Computed values

When a 2D sheet of nickelous chloride (NiCl₂) [P6₃mc] (2 monolayers) is calculated with rVV10, the total magnetic moment per atom is 0.7 μ_B/atom.
We ran HISS on the (010) LaRh₆In₅ surface [Cmmm] (20.4 Å thick film) and found that its density of states within about 0.2 eV of the Fermi energy is 0.339 states/eV per atom.
When barium-site cesium (8-fold site) in Ba₃Mn₂S₆ [Fmmm] (1/9 substitution) is calculated with DFT-PBEsol, the density of states within about 0.4 eV of the Fermi energy is 0.359 states/eV per atom, the electron spin polarization in an energy window around E_F is 67.75 %, the total magnetic moment per cell is 23.58 Bohr magnetons and the maximum site-projected spin moment is 3.377 Bohr magnetons.
We ran optPBE-vdW on the (100) surface of CaCo2As2 [P4/nmm] (4.0 Å film) and found that its density of states within about 0.2 eV of the Fermi energy is 0.931 states/eV per atom, its electron spin polarization in an energy window around E_F is -31.41 % and its maximum site-projected spin moment is 1.041 Bohr magnetons.